[r2SCAN+rVV10] LiInSe2 (space group Pna21), (010) surface, 4.3 Å film: ionization potential = 6.42 eV
[PBE] D019 WCo3 (space group P63/mmc): magnetic moment = 0.23 μB/atom
[r2SCAN+D3(BJ)] Sn2ZnO3 (space group P21/m), sheet, 1 layer (remark: doubtful: it relaxed to a cell whose proportions differ from the given one's by over 8%): electron affinity = 2.83 eV
[HSE06] H2CdO2, atomically thin sheet: electron affinity = 1.63 eV